- La2Y2NiBi3S [R3m]: r2SCAN+rVV10 net moment 0.00 μB per atom
- trigonal CaHgSn2N2 [P-3m1, No. 164]: r2SCAN+rVV10 calculated band gap 0.87 eV
- monoclinic Bi4Ge5O14(CO4) [Pm, No. 6]: r2SCANh volume 14.2 Å³ per atom
- C15 ZrZn2, interstitial H: DFT (r2SCAN) binding energy of one added H atom -0.03 eV, volume that one added H atom takes up 3.4 Å³, change of the cell's net moment with one H atom added -0.86 μB
- triclinic (H3O)2(NO2)(NO3)3 [P1, No. 1]: r2SCAN+rVV10 energy of formation -0.56 eV per atom
- Cu2GeO3 [P63/m]: DFT (r2SCAN) mean surface energy of the equilibrium shape 0.24 J/m², flatness of the equilibrium shape 1, elongation of the equilibrium shape 3.02, sphericity of the equilibrium shape 0.77, formation energy of a 5 nm particle -0.974 eV per atom
- tetragonal Be7C2N2 (112) surface [P-4m2, No. 115]: DFT (r2SCAN) surface energy 1.80 J/m²
- monoclinic La3Ta3N8 [P21/c, No. 14]: DFT (r2SCAN) energy above competing phases -54 meV/atom
- orthorhombic AgFeSe2 [Pna21, No. 33]: DFT (r2SCAN) net moment 0.00 μB per atom
- orthorhombic Li3Ba3CaLuHfO9 [C2221, No. 20]: G₀W₀@r2SCAN calculated band gap by G0W0 5.26 eV
- monoclinic La(O2)F [P21/m, No. 11], spin-restricted: DFT (r2SCAN) density 5.93 g/cm³, cohesive energy 5.61 eV/atom
- cubic ordered Mg0.75Cd0.25Te (110) surface [P-43m, No. 215], against: water: band alignment (HSE06, as a correction to r2SCAN+rVV10) margin for making hydrogen at pH 7 by HSE06 0.69 eV, margin for making oxygen at pH 7 by HSE06 0.98 eV, limiting margin for splitting neutral water by HSE06 at the most stable face 0.69 eV
- La2Ce2O7 [Fd-3m], (110) surface: r2SCAN+rVV10 surface energy 1.16 J/m²
- AlSiTe [R-3m], (0001) surface: r2SCAN+rVV10 ionization potential 5.12 eV
- orthorhombic Ni3GeSi5 [Imm2, No. 44]: DFT (r2SCAN) bulk modulus 154 GPa
- tetragonal ThSiTe [I4/mmm, No. 139]: r2SCAN+rVV10 shear modulus 48 GPa, Young's modulus 120 GPa